With HSE06+D3, we obtain for copper antimony disulphide [Pnma] a magnetic moment per atom of 0.0 μB per atom. Calculations on NdCuOTe [P4/nmm] with r2SCAN+rVV10 (remark: 4f moments left out) yield a magnetic moment per atom of 0.0 μB per atom. With DFT (r2SCAN), we obtain for LiRa3Ti5Ta3O21(100) surface [Cmc21] a specific surface energy of 1.1 J/m². With DFT-PBEsol, we obtain for Pt2Si [I4/mmm] a formation energy from the elements of -0.7 eV per atom. In the lab, Pt2Si (I4/mmm) shows a formation enthalpy of -213.4 kJ/mol. With DFT (r2SCAN), we obtain for Ti2MoIn [P4/mmm] a formation energy from the elements of -0.3 eV per atom. Calculations on VCoSb [F-43m] with DFT (r2SCAN) yield a ρ_calc of 7.83 g/cm^3, an energy above the lowest-energy combination of other phases of 53 meV/atom, an E_coh of 4.14 eV per atom and a DOS at the Fermi level of 0.96 per eV per atom. With r2SCAN+rVV10, we obtain for zinc molybdenum oxide [P2/c] a ρ_calc of 5.79 g/cm^3, an energy above the lowest-energy combination of other phases of -60 meV/atom and an E_coh of 5.21 eV per atom. Experiment gives ZnMoO4 (P-1) a density of 4.34 g/cm³. With DFT (r2SCAN), we obtain for Ho6BiO12 [R-3] a ρ_calc of 8.88 g/cm^3, an energy above the lowest-energy combination of other phases of 15 meV/atom and a DOS at the Fermi level of 0.42 per eV per atom. With DFT (r2SCAN), we obtain for Zr5C4 [R-3m] (remark: the magnetic order is undecided) a maximum local moment m_max of 0.06 Bohr magnetons, a saturation magnetisation μ_0M_s of 0.03 T and an abs((N_↑ − N_↓)/(N_↑ + N_↓)) at EF of 29 %. With DFT (r2SCAN), we obtain for NaLaSiO4 [Pnma] a magnetic moment per atom of 0.0 μB per atom. With DFT (r2SCAN), we obtain for Ca2Pd2Ag [Immm] a formation energy from the elements of -0.6 eV per atom. With r2SCAN+rVV10, we obtain for Mg2ZnO3 [Immm] a formation energy from the elements of -2.5 eV per atom. With r2SCAN+rVV10, we obtain for K3AsSe3 [P213] a shear modulus G of 9 GPa and a Young's modulus E of 23 GPa. Calculations on Cu2TeS [P-4m2] (temperature: 300, mass of: Te, mass: 32.1) with Boltzmann equation in r2SCAN+rVV10, with Te's mass set to 32.1 (remark: without scattering by electrons; metallic, and in good metals electrons carry most of the heat; the lattice part leaves out scattering by electrons, so may be too high) yield a κL along b at 300 K (r2SCAN, phonon BTE, modified mass for one element) of 6.29 W/(m K) and a c-axis lattice thermal conductivity at 300 K from the Boltzmann transport equation in r2SCAN with the atomic mass of one element altered of 7.91 W/(m K). With r2SCAN+rVV10, we obtain for NiAs-type scandium monotelluride(20-21) surface a specific surface energy of 0.9 J/m². Calculations on magnesium orthovanadate [Cmce] with r2SCAN+U+rVV10 yield a shear modulus G of 72 GPa and a Young's modulus E of 181 GPa.